Simulation summary

Within r²SCAN, ordered Si<sub>0.5</sub>Sn<sub>0.5</sub> (F-43m, no. 216) (remark: doubtful: it includes the strain energy of another functional's geometry) is found to have an energy relative to the Cm structure of -9.06 meV/atom.
Within PET-OMat-S (machine-learned potential), zinc blende SiC is found to have an energy relative to the Cm structure of -753.6 meV/atom.